Simulation summary

With RPBE ΔSCF on r2SCAN+rVV10 geometries, we obtain for a surface Al atom (bonded to 6 Ni and 4 Al, and to O of the adsorbate; level with the adsorbate-free surface's top heavy atom; one of 2 alike) beside intact adsorbed acetone on clean NiAl(110) surface (at a coverage of 1.08/nm²) (remark: its lab check passed, but had no case like this) a ΔBE(Al 2p3/2) vs. the substrate peak of 0.42 eV.

Calculations on rs-ZnO with 25 cation% Ca (fully relaxed, single Zn36Ca12O48 SQS) with HSE06 on r2SCAN+rVV10 geometries (remark: the same calculation in r2SCAN+rVV10 missed its lab check) yield a ΔE vs. wurtzite (B4) of 150.9 meV per formula unit.

Calculations on the gas-phase dissociative ionization e⁻ + Si(NHtBu) → Si + NHtBu⁺ (rearranged) + 2 e⁻ with B2GP-PLYP-D3(BJ)//ωB97X-D3(BJ) (remark: not checked against measurements) yield a thermodynamic threshold (T = 0 K) of 9.10 eV.

Calculations on the etch step (*Ge)SiCl3 → *GeCl + SiCl2(g) (SiCl2 leaving; once the site has reacted with 2 Cl2) on Cl/Si0.5Ge0.5(100)-(2×1) at a coverage of one Cl on each dimer atom (at the Si that starts bonded to Cl at 2.07, Cl at 2.07, Cl at 2.08, Cl at 2.69 and Ge at 2.55 Å, whose 2.07 Å bond breaks, whose 2.55 Å bond breaks, 1.22 nm² cell) with RPBE//r2SCAN+rVV10 (remark: not checked against measurements; includes the strain of a crowded layer; one random arrangement of the alloy; other bonds change too) yield a reaction energy (to the separated products, at the best site found) of -0.54 eV.

Calculations on the elementary step H2(ads) + F(ads) → HF(ads) + H(ads) on Ru(0001) with harmonic transition-state theory on r2SCAN+rVV10//rev-vdW-DF2 (remark: the same calculation in rev-vdW-DF2 missed its lab check on barriers) yield a log10(kf/s⁻¹) at 200 °C, per site at unit coverages of 7.0, a log10(kf/s⁻¹) at 300 °C, per site at unit coverages of 7.9, a log10(kf/s⁻¹) at 400 °C, per site at unit coverages of 8.5 and a log10 of the reverse rate constant in s⁻¹ at 300 °C, per site at unit coverages of 9.4.

With optB88-vdW//r2SCAN+rVV10, we obtain for the reaction O-H* + Ru(EtCp)2 → O-Ru(EtCp)* + EtCpH (Ru(EtCp)2 = bis(ethylcyclopentadienyl)ruthenium) at a full inhibitor layer of butanoic acid (bound by nPrCOOH + OH* → C4H7O2* + H2O; 3.4 per nm²) on a-SiO2 (4.1 OH/nm²) (surface cell area 1.45 nm²) (remark: not checked against measurements; a higher saddle may lie on the way; one patch of a glass that a learned potential made; the slab has a lower form) a ΔE‡ relative to the separated reactants of 2.77 eV and an activation barrier from the adsorbed state of 3.93 eV.

Calculations on oxygen vacancy with 2 incorporated hydrogen atoms near the interface of amorphous Al2O3 on amorphous InGaZnO4 (6.6 Å into the a-InGaZnO4 from interface 2) with HSE06 (remark: one site in one model; a metastable level; the glass itself may hold the carrier; the passivant doesn't stay bonded at the defect; includes a wider rearrangement of the stack; this method missed its lab check) yield a (+3/+2) charge transition level above the a-InGaZnO4 VBM of 1.70 eV.

With r²SCAN, we obtain for W substituting for Si at the (211) twin boundary in C11b WSi2 (substituting on the most open Si site, one antisite atom per 0.85 nm²) (remark: not checked against measurements) a ΔE_seg from a substitutional site in bulk WSi2 (negative = attractive) of -3.40 eV.